Computed values

Calculations on one additional C atom incorporated in an amorphous Ta4N5 matrix (in one cell, at the highest saddle of the easiest endless path, with nearby atoms N 1.44, Ta 2.03, Ta 2.16, Ta 2.26, Ta 2.44 Å away) with r2SCAN meta-GGA (remark: a learned potential made the glass; no mode is imaginary here, as the unstable one also moves the host) yield a vibrational frequency of C in the fixed host (lowest of three modes) of 242 cm⁻¹, a vibrational frequency of C in the fixed host (middle of three modes) of 610 cm⁻¹ and a vibrational frequency of C in the fixed host (highest of three modes) of 944 cm⁻¹. With HSE06 on r²SCAN geometries, we obtain for the 30-degree Shockley partial in indium phosphide (space group F-43m) (Burgers vector 1/6⟨112⟩, line along ⟨110⟩, glide plane (111), core structure: glide set, unreconstructed, dipole array with cores 20 Å apart) (remark: this method missed its lab check; the cell has little or no gap, so it may not be converged) a highest filled level above the bulk valence band (over both cores, with a bulk gap of 1.36 eV) of 0.73 eV and a lowest empty level above the bulk valence band (over both cores, with a bulk gap of 1.36 eV) of 0.95 eV. With r2SCAN meta-GGA, we obtain for an In atom (bonded to 6 O; 3.92 Å from the defect) at an O vacancy (charge 0; the missing O was bonded to 4 In; nearest metals In at 1.6 Å, In at 2.0 Å, In at 2.2 Å, In at 2.6 Å and Ga at 3.7 Å) in amorphous InGaZnO_x (In/Ga/Zn molar ratio 4/1/1) (remark: such values missed their lab check, which had only other elements; a learned potential made the glass; it may ionize in a larger cell) a quadrupole coupling C_Q of ¹¹⁵In of 262 MHz and a field-gradient asymmetry η of 0.50. Calculations on an O atom (bonded to 2 In and 2 Ga; 2.98 Å from the defect) at an O vacancy holding one H (charge +1; as H on metal; the missing O was bonded to 3 In and 1 Zn; nearest metals In at 2.1 Å, In at 2.3 Å, Zn at 2.3 Å, In at 2.4 Å and Zn at 3.2 Å) in amorphous InGaZnO_x (In/Ga/Zn molar ratio 4/2/3) with LAK on r²SCAN geometries (remark: such values missed their lab check; a learned potential made the glass) yield a quadrupole coupling C_Q of ¹⁷O of 2.93 MHz. Calculations on a Ga atom (neighbours O at 1.84, 1.84 and 1.87 Å; nearest metal Zn at 2.79 Å; 1.93 Å from the defect) with the most spin in its sphere at an O vacancy holding one H (charge 0; as H on metal; the missing O was bonded to 2 Ga and 1 Zn; nearest metals Zn at 1.4 Å, Ga at 1.9 Å, Ga at 2.3 Å, Zn at 3.1 Å and Zn at 3.7 Å) in amorphous InGaZnO_x (In/Ga/Zn molar ratio 1/3/2) with r2SCAN meta-GGA (remark: not checked against measurements; a learned potential made the glass; this method's Ga and In couplings were 30 to 70% too small in two measured radicals; the isotropic part lacks core polarization; this form is never the stable one in HSE06) yield an isotropic ⁶⁹Ga hyperfine coupling of 1335 MHz, a principal ⁶⁹Ga hyperfine value (smallest in size) of 1263 MHz, a principal ⁶⁹Ga hyperfine value (middle in size) of 1266 MHz and a principal ⁶⁹Ga hyperfine value (largest in size) of 1475 MHz. Calculations on the gas-phase reaction Ga(NEt2)3 → Ga(NEt2)2 + NEt2 with a collision-limit estimate on CCSD(T)//PBE0-D3(BJ) (remark: not checked against measurements) yield a log10 of an upper bound on the high-pressure rate constant in s⁻¹ (200 °C) of -14.5, a log10 of an upper bound on the high-pressure rate constant in s⁻¹ (300 °C) of -8.3 and a log10 of an upper bound on the high-pressure rate constant in s⁻¹ (400 °C) of -4.0. Calculations on wurtzite-structure Al0.83Sc0.17N with 8.33% of its cation sites occupied by La (fully relaxed, single Al36Sc8La4N48 SQS) with HSE06 hybrid DFT (remark: this method missed its lab check) yield a computed band gap (counting any defect levels) of 3.8 eV. With r2SCAN meta-GGA, we obtain for an interstitial Li atom in a-SiO2 with an OH:Si ratio of 1:6 (for q = +1, averaged over cells with only the lowest-energy site of each counted) (remark: this method missed its lab check; the glass is a bond-switching model) a distance from Li to its nearest atom of 1.99 Å. Calculations on the reaction Si-OH + HCl → Si-Cl + H2O of one molecule with one Si-OH bond in amorphous SiO2 with one OH group to six Si (modelled as Si36O75H6) (at one 1.62 Å bond picked as typical, with the attacked Si bonded to 4 O, and the leaving O to 1 H and 1 Si at an angle of 115° to the bond) with r²SCAN+rVV10 (remark: the glass is a bond-switching model) yield a computed gap of the cell at Γ (before the molecule comes) of 6.28 eV, a computed gap of the cell at Γ (with the molecule beside it, before it reacts) of 5.42 eV and a computed gap of the cell at Γ (in the product) of 6.18 eV. Calculations on the reaction Mo(NtBu)2(NMe2)2 → Mo(NtBu)(NMe2)2* + NtBu* (Mo(NtBu)2(NMe2)2 = bis(tert-butylimido)bis(dimethylamido)molybdenum) at a full inhibitor layer of aniline (bound by aniline → C6H6N* + ½ H2; 2.0 per nm²) on clean (110) facet of W (1.48 nm² surface unit cell) with r²SCAN+rVV10 (remark: not checked against measurements) yield a reaction energy (from the separated reactants to the adsorbed products) of -1.29 eV. Calculations on disorder due to antisite defects in vanadium trialuminide (space group I4/mmm) (D0_22 phase, LRO parameter η = 0.75, 1 = fully ordered, 0 = fully disordered) with r²SCAN on PBEsol geometries (remark: run without spin, though such a defect may be magnetic) yield a density of states at the Fermi level of 0.42 states/(eV atom) and an energy above the perfect crystal of 0.125 eV/atom. With rev-vdW-DF2 on r²SCAN+rVV10 geometries, we obtain for single gallium atom on free-standing graphene with a divacancy whose 4 rim carbons each carry one H (remark: not checked against measurements) a barrier to pass through the sheet from where it lands of 1.98 eV. With r2SCAN meta-GGA, we obtain for an O atom (neighbours Ga at 1.86 Å (which has 3 O), Ga at 1.94 Å (5 O), In at 2.07 Å (7 O); 3.32 Å from the defect) at an O vacancy (charge 0; the missing O was bonded to 1 In and 2 Ga; nearest metals Ga at 1.6 Å, In at 1.6 Å, Ga at 2.7 Å, Ga at 3.0 Å and In at 3.2 Å) in amorphous In-Ga oxide (In:Ga = 1:1) (remark: such values missed their lab check; a learned potential made the glass) a quadrupole coupling C_Q of ¹⁷O of 5.44 MHz and a field-gradient asymmetry η of 0.52. With HSE06 hybrid DFT, we obtain for W on a lattice site in germanium (remark: an unsure finite-size correction; spin-orbit coupling matters here, and is left out; less sure for a partly filled d or f shell; a charge may not be stable; this method missed its lab check) a transition level above valence band (0/-1) of 0.70 eV and a transition level below conduction band (0/-1) of 0.06 eV. With optB88-vdW//rev-vdW-DF2, we obtain for Ru(C2H4)Cp(CO)2 adsorbed on Ru(0001) (remark: the same calculation in rev-vdW-DF2 missed its lab check) a formation energy (against Ru(s), CH4(g), H2O(g) and H2(g)) of 7.46 eV. With r2SCAN meta-GGA, we obtain for Ce-alloyed polar Pca2₁ Hf0.5Zr0.5O2 with Ce on 6.25% of cation sites (film orientation (001), biaxial strain 0%, one Hf15Zr15Ce2O64 SQS, switching path: uniform, via tetragonal) (remark: the same calculation in r2SCAN+rVV10 missed its lab check; real films switch at far lower fields) an intrinsic coercive field from the path's steepest slope (forward) of 12.0 MV/cm and an intrinsic coercive field from the path's steepest slope (backward) of 11.8 MV/cm. Calculations on the initial uptake of tricarbonyl(trimethylenemethane)ruthenium after the inhibitor butanethiol (100 Pa; a full layer wherever it stays) on disordered RuO2 layer on Ru(0001), with 3.8 OH per nm² (a model of ruthenium's native oxide) versus amorphous SiO2 with 4.1 OH per nm² (partial pressure of the precursor: 10 Pa) with transition-state theory on r²SCAN+rVV10 (no better than guessing on published processes) (remark: this method missed its lab check on sticking probabilities; first steps on ideal surfaces, not a film's selectivity; one patch of a glass that a learned potential made; the limits are for a further step that takes 1 s or no time; the reference surface relaxed to a lower form; the slab has a lower form; this approach missed its lab check on selectivity; uptake on oxidised Ru may be too low) yield a lower limit of log10 of the uptake rate on oxidised Ru over that on SiO2 (250 °C) of -11.4, a lower limit of log10 of the uptake rate on oxidised Ru over that on SiO2 (350 °C) of -9.5, a upper limit of log10 of the uptake rate on oxidised Ru over that on SiO2 (250 °C) of -9.9 and a upper limit of log10 of the uptake rate on oxidised Ru over that on SiO2 (350 °C) of -6.2. Calculations on an extra Mg atom in silicon-rich hydrogenated amorphous silicon nitride (SiN:H) with 13% H (charge 0, mean over cells' lowest sites) with DD-PBE0 on r²SCAN geometries (remark: not checked against measurements; the glass is a bond-switching model) yield a solution energy (against a free Mg atom) of -1.51 eV. With PBE0-D3(BJ), we obtain for the gas-phase reaction As(NHtBu)3 → As(NH2)(NHtBu)2 + Me2C=CH2 (remark: not checked against measurements) an activation enthalpy at 298 K (one step) of 270.8 kJ/mol and an activation entropy at 298 K and 1 bar (one step) of 5 J/(mol K). Calculations on an O atom (bonded to 4 In and 1 Zn; 3.00 Å from the defect) at an O vacancy (charge 0; the missing O was bonded to 2 In and 2 Zn; nearest metals In at 1.7 Å, Zn at 2.1 Å, In at 2.2 Å, Zn at 2.6 Å and Ga at 3.2 Å) in amorphous In-Ga-Zn oxide (In:Ga:Zn = 3:1:1) with r2SCAN meta-GGA (remark: not checked against measurements; a learned potential made the glass; with the core hole its sign may differ) yield an initial-state O 1s binding-energy shift (relative to its element's mean in the defect-free film) of -0.39 eV and an initial-state O 1s binding-energy shift (relative to the same atom without the defect) of 0.15 eV. Calculations on an O atom (bonded to 3 In; to 4 In without the defect; 3.38 Å from the defect) at an O vacancy holding one H (charge -1; as H on metal; the missing O was bonded to 2 In and 2 Ga; nearest metals In at 2.0 Å, In at 2.3 Å, Ga at 2.3 Å, Ga at 2.3 Å and In at 2.9 Å) in amorphous InGaZnO_x (In/Ga/Zn molar ratio 3/2/1) with LAK on r²SCAN geometries (remark: such values missed their lab check; a learned potential made the glass; it may ionize in a larger cell; metals trap two of the electrons, and in HSE06 such forms are almost never as stable as charge +1) yield a quadrupole coupling C_Q of ¹⁷O of 3.70 MHz. Calculations on an unsupported 6-cation-layer ZrO2 (010) slab cleaved from the monoclinic P21/c phase (1 HF adsorbed on each surface per 27 Å² cell) with HSE06 on r²SCAN+rVV10 geometries (remark: not checked against measurements; sensitive to the arrangement of H) yield a magnitude of the difference between its faces' vacuum levels of 0.00 eV and a change in ionisation energy from the bare film (from the bulk band edge, mean of both faces) of -0.24 eV. With r²SCAN ΔSCF on r²SCAN+rVV10 geometries, we obtain for an O atom (in C2H3O2; bonded to C; accepting 2 H bonds from O) of reacted acetic acid (split into C2H3O2 (on Hf) and H (on O)) on (001)-oriented monoclinic HfO2 after surface hydroxylation (7.6 × 10¹⁴ OH/cm² in bridging sites) (surface coverage 0.95 nm⁻²) (remark: not checked against measurements; other products may be lower) a core-level O 1s binding-energy shift (relative to O bonded to C in gaseous AcOH) of -1.48 eV, an initial-state part of the O 1s shift (relative to O bonded to C in gaseous AcOH) of 0.19 eV and a final-state (screening) part of the O 1s shift (relative to O bonded to C in gaseous AcOH) of -1.67 eV. Calculations on an Au-on-Al substitution in alpha-alumina (charge +2, atom: Au with 6 O at 1.98 to 2.00 Å, part of the defect) with r2SCAN meta-GGA yield a Bader charge of Au (ground state) of 1.59 e.